Simulation summary

α-Al2O3, point defect Cr_Al, charge +1, spin 1, about C1 symmetry, nucleus: Al with 6 O at 1.85 to 1.96 Å, 3.26 Å from the atom with the most spin, mean of 2 alike by r2SCAN on HSE06 geometries (remark: the isotropic part lacks core polarization) → a_iso(²⁷Al) 4.95 MHz, axial part b of the aluminum-27 hyperfine interaction (A∥ = A_iso + 2b) 0.83 MHz
wurtzite AlN (P63mc), Ga on Al's site next to Ti on Al's site, charge 0, spin 1/2, about C1 symmetry, nucleus: Al with 4 N at 1.87 to 1.89 Å, 3.19 Å from the atom with the most spin by r2SCAN on HSE06 geometries (remark: the isotropic part lacks core polarization) → a_iso(²⁷Al) 10.5 MHz, axial part b of the aluminum-27 hyperfine interaction (A∥ = A_iso + 2b) 0.85 MHz